LiIrS2 (R-3m) was studied in DSH, where its computed band gap equals 2.40 eV. Within r²SCAN+D3(BJ)-ATM, AuAg2Na3F6 (C2/m, #12) ((001) biaxial strain, ε = -1.6%) is found to have a computed band gap of 2.32 eV.